Simulation summary

When Si on Hf's site next to interstitial O in HfZrO4 (space group Pc) (an ordered alloy, in its lowest form at each charge) is calculated with DFT-r2SCAN (remark: not checked against measurements), the Ω_rel at q = 0 is 4.2 Å3, the slope of the defect formation energy versus biaxial strain in the (001) plane (tensile positive) for charge state 0 is -200 meV/% and the slope of defect formation energy vs. axial tensile strain, uniaxial stress in the [100] direction, q = 0 is -41 meV/%.
When the Ti + Hf system (two neutral atoms in free space) (lowest-energy spin-unrestricted solution found) is calculated with scalar-relativistic Hartree-Fock (remark: unlike r2SCAN's), the net number of unpaired electrons at 0.8 Å is 0.00, the net number of unpaired electrons at 1.3 Å is 2, the net number of unpaired electrons at 1.4 Å is 2, the net number of unpaired electrons at 1.5 Å is 2, the net number of unpaired electrons at 1.6 Å is 2 and the net number of unpaired electrons at 2 Å is 6.
We ran ωB97M-V/SMD//B3LYP-D4 with 12 explicit outer waters on [Ce(H3SiO4)(H2O)7]3+ in water (square antiprismatic, singlet, ligand bound by 1 O, protonated at O ×3; ligand, in any protonation state: silicate) and found that its total IAO charge on the outer water molecules is 0.80 e.
We ran r2SCAN+rVV10 on an O atom (bonded to C and Ti; accepting 2 H bonds from O; one of 4 alike) of intact adsorbed Ti(OiPr)4 on hydroxylated α-Al2O3(0001), with 15.3 bridging OH per nm² (coverage 0.73 per nm²) and found that its bond length d(O-C) is 1.43 Å, its bond length d(O-Ti) is 1.85 Å, its shortest H···acceptor distance among hydrogen bonds accepted from O is 2.10 Å and its vertical position with respect to the top non-H surface atom prior to adsorption is 2.4 Å.
When rutile-type TiO2 with 1 Al and 1 P substituted on the Ti sublattice per 8-formula-unit cell (lowest-energy configuration found, relaxed to zero stress, space group P1, parent rutile axes with a ≤ b) is calculated with DFT (LDA) (remark: not checked against measurements; undoped rutile TiO2 comes out much too soft; includes local shifts around the defects), the mean polar off-centring of titanium along the a axis is 0.036 Å, the average polar displacement of Ti along b is 0.043 Å and the average polar displacement of Ti along c is 0.002 Å.
We ran transition-state theory on ωB97M-V//r2SCAN+rVV10 on the ligand transfer F* + Hhfac → hfac* + HF, which hands hfac to a top Si atom (originally bonded to 3 O and 1 F) on amorphous SiO2 surface with an F coverage of 4.1 nm⁻² (surface unit cell of 1.45 nm²) (remark: r2SCAN+rVV10 missed its lab check on barriers; a lower path may exist; one patch of a glass that a learned potential made) and found that its base-10 logarithm of the forward rate per unoccupied site in s⁻¹, from the gas at 1 Torr, 150 °C is -12.3, its base-10 logarithm of the forward rate per unoccupied site in s⁻¹, from the gas at 1 Torr, 250 °C is -10.1, its base-10 logarithm of the forward rate per unoccupied site in s⁻¹, from the gas at 1 Torr, 350 °C is -8.6, its log10 k (k in s⁻¹) at 150 °C, starting from the adsorbed state is -6.8, its log10 k (k in s⁻¹) at 250 °C, starting from the adsorbed state is -3.3 and its log10 k (k in s⁻¹) at 350 °C, starting from the adsorbed state is -0.8.
We ran r2SCAN+rVV10//rev-vdW-DF2 on atomic F on the mixed Si/Ti-terminated Ti5Si3(0001) surface (remark: the same calculation in rev-vdW-DF2 missed its lab check; run without spin, with rev-vdW-DF2's change with spin added; the program warned about an electronic state) and found that its binding energy to the surface (negative if bound) is -6.45 eV and its ΔEf [HF(g)/H2(g) reference] is -2.78 eV.
When a surface Zr atom (bonded to 7 O, and to O of the adsorbate; 1.5 Å below the adsorbate-free surface's top heavy atom) beside reacted tBuCOOH (split into C5H9O2 (on Zr) and H (on O)) on OH-terminated m-ZrO2(-111) (4.5 bridging OH nm⁻²) (areal coverage of 0.75 per square nanometer) is calculated with HSE06 ΔSCF on r2SCAN+rVV10 geometries (remark: its lab check passed, but had no case like this; other products may be lower; less sure for a transition metal in a compound), the zirconium 3d5/2 core-electron binding energy shift (ΔCEBE) from the same level in the substrate is 0.60 eV.
We ran r2SCAN+rVV10 on Sm dopant on the Hf site at the 180° (010) domain wall in orthorhombic Pca2_1 Hf0.5Zr0.5O2 (tetragonal distortion in antiphase across a Pbca-like boundary, polar layers not offset, cation planes alternating along the c axis, net charge -1, defect at nonpolar parent coordinates (0, 0, 0), 53 Å² of boundary per defect, boundary motion with O traversing the cation plane) (remark: not checked against measurements; uncorrected for its images' field, which can attract the wall) and found that its domain-wall step barrier through the defect, easier direction is 0.788 eV, its Ea for the wall step through the defect, harder direction is 0.853 eV, its overall activation energy for the domain wall to cross the defect, easier direction is 0.825 eV and its highest overall energy barrier for domain-wall motion past the defect in the harder direction is 0.882 eV.
When an In atom (bonded to 5 O at 2.04 to 2.29 Å) in a-InGaZnO4 (low density, 5.53 g/cc) (non-defective cell, melt-quench realization 2) is calculated with DFT-r2SCAN (remark: such values missed their lab check, which had only other elements; a learned potential made the glass), the ¹¹⁵In quadrupole coupling C_Q (eQV_zz/h) is 373 MHz and the EFG tensor asymmetry is 0.66.
When the gas-phase reaction In(tfac)3 → In(tfac)2 + tfac (tfac: trifluoroacetylacetonato) is calculated with a collision-limit estimate on PBE0-D3(BJ) (remark: not checked against measurements), the log10(k∞,max/s⁻¹) at 200 °C is -19.0, the log10(k∞,max/s⁻¹) at 300 °C is -12.0 and the log10(k∞,max/s⁻¹) at 400 °C is -7.0.
When *CH3CHO → *CH3CO + *H on CoSi2(111) (Si-terminated) is calculated with harmonic transition-state theory on RPBE//rev-vdW-DF2, the lg(k_fwd/s⁻¹) at 200 °C is 7.2, the lg(k_fwd/s⁻¹) at 300 °C is 8.3, the lg(k_fwd/s⁻¹) at 400 °C is 9.0, the log10(k_rev/s⁻¹) at 300 °C, per site at unit coverages is 4.5 and the log10 of the reaction probability per incident gas molecule at 300 °C is -8.9.
When O_i diffusion in AlRu (space group Pm-3m, #221) (O2 pressure of 1 bar, dilute limit assumed, compound phases excluded) is calculated with RPBE + harmonic transition-state theory on rescaled r2SCAN geometries and vibrations (remark: not checked against measurements), the log10 permeability in atoms/(m·s) at 400 °C is 9.7 and the log10 permeability in atoms/(m·s) at 800 °C is 12.9.
We ran r2SCAN-D4//ωB97X-D3(BJ) on electron-impact ion-pair formation from gas-phase RuH2F2 giving rearranged RuH2F⁺ and F⁻ (remark: not checked against measurements) and found that its thermodynamic threshold (T = 0 K) is 10.27 eV.
When an O vacancy (charge 0; 0.3 Å into the Si from the interface; nearest its centre are Si at 1.4 Å, Si at 1.5 Å and O at 2.5 Å) in a stack of SiO2 on Si(001) under 1.5% biaxial tension is calculated with PBEsol on HSE06 geometries (remark: atoms' shifts narrowly missed their lab check; one small model of the interface), the initial-state O 1s binding energy shift due to the defect, for a single atom 4.2 Å from the defect centre is 0.03 eV and the initial-state Si 2p binding energy shift due to the defect, for a single atom 4.2 Å from the defect centre is 0.00 eV.
We ran r2SCAN+rVV10 on AlMe3 adsorbed on AlN(10-10), with one F on each top Al and one H on each top N (undissociated, 1.08 molecules/nm²) (remark: not checked against measurements; counts from the monomer, though the vapour can be largely dimers) and found that its ΔE_ads (negative means binding) is -0.96 eV.
When an O atom (bonded to 3 In; to 4 In without the defect; 3.72 Å from the defect) at an O vacancy (charge +2; the missing O was bonded to 4 In; nearest metals In at 2.5 Å, In at 2.6 Å, In at 2.6 Å, In at 2.8 Å and In at 3.3 Å) in amorphous In2O3 is calculated with DFT-r2SCAN (remark: not checked against measurements; a learned potential made the glass; without the cell's charged background, about 0.2 eV higher per unit of positive charge; with the core hole its sign may differ), the initial-state oxygen 1s core-electron binding energy minus its mean value in the film without defects is -0.46 eV and the defect-induced initial-state shift in the O 1s binding energy of the same atom is -0.32 eV.
When an As interstitial in diamond cubic Si (net charge +1 per defect, number density 1 x 10^20/cm^3, scattering by free charge carriers excluded) is calculated with PBEsol (partly with r2SCAN force constants) + T-matrix and Boltzmann transport (remark: the same calculation in r2SCAN missed its lab check on dopants that give free carriers; from a small supercell, whose images affect the defect strongly), the average inverse phonon lifetime due to defects at 1 THz is 0.61 ns⁻¹, the average inverse phonon lifetime due to defects at 1.5 THz is 4.6 ns⁻¹, the average inverse phonon lifetime due to defects at 2 THz is 34 ns⁻¹, the average inverse phonon lifetime due to defects at 3 THz is 220 ns⁻¹, the average inverse phonon lifetime due to defects at 4 THz is 140 ns⁻¹ and the average inverse phonon lifetime due to defects at 6 THz is 150 ns⁻¹.
When Na migration by the interstitial mechanism in rutile GeO2 (space group P42/mnm) (path: the lowest for long-range travel along one line, charge +1) is calculated with DFT-r2SCAN (remark: not checked against measurements), the migration energy is 0.24 eV, the volume of migration, defined as +∂Em/∂p is 0.8 Å3, the strain derivative of the migration barrier for biaxial strain in the (001) plane (tensile positive) is -39 meV/% and the dE_m/dε (uniaxial stress ∥ [100], tensile ε > 0) is -10 meV/%.
When the gas-phase reaction GeH3(NEtMe) → GeH3(NHMe) + C2H4 is calculated with transition-state theory on ωB97M(2)//PBE0-D3(BJ) (remark: not checked against measurements), the common logarithm of the unimolecular rate coefficient in the high-pressure limit (s⁻¹), 200 °C is -16.9, the common logarithm of the unimolecular rate coefficient in the high-pressure limit (s⁻¹), 300 °C is -11.6 and the common logarithm of the unimolecular rate coefficient in the high-pressure limit (s⁻¹), 400 °C is -7.9.
We ran LAK + Boltzmann transport on Pnma Rh2Si(010) with one adsorbed H atom per cell (slab cell with in-plane area A = 80 Å^2) (remark: the same calculation in r2SCAN missed its lab check on pure metals; a wider cell would probably scatter more) and found that its fraction of drift momentum lost in surface scattering, 1 - p (0 if specular) is 0.548, its ⟨Δρ·d⟩ per surface, average over current directions, thick film is 13.12 μΩ cm nm, its Δρ·d per surface, thick-film limit, I ∥ [100] is 17.75 μΩ cm nm, its Δρ·d per surface, thick-film limit, I ∥ [001] is 8.49 μΩ cm nm, its diffuse-scattering cross-section of a single defect is 7.1 Å² and its Δ(ρd) at 1 defect/nm², relative to the clean surface is 1.69 μΩ cm nm.
We ran r2SCAN on r2SCAN+rVV10 geometries on an F atom (bonded to Hf) of intact adsorbed HfF4 on clean Mo(110) (areal coverage of 0.89 per square nanometer) and found that its Bader atomic charge q(F) in the electronic ground state is -0.70 e, its Bader charge of F with the core hole (hole charge included) is 0.02 e and its Bader electrons gained by the adsorbate upon core-hole creation (overestimates the charge transfer) is 0.74.
When a C atom (bonded to 3 H and C; one of 6 alike) of gaseous bis(tert-butylimido)bis(dimethylamido)molybdenum (Mo(NtBu)2(NMe2)2) (free molecule) is calculated with RPBE ΔSCF on r2SCAN+rVV10 geometries (remark: its lab check passed, but lacked some of these elements), the EB(C 1s) (E_vac = 0, calibrated to one experimental line) is 289.84 eV and the shift in C 1s core ionisation energy relative to carbon attached to 4 H in CH4 gas is -1.00 eV.
When L21 InAu2Lu is calculated with r2SCAN + Boltzmann transport with electron-phonon scattering (remark: this method missed its lab check; the phonons aren't converged), the ρph(295 K) is 17.3 μΩ-cm and the λ_mfp at 295 K, from ρλ/ρe-ph is 6.31 nm.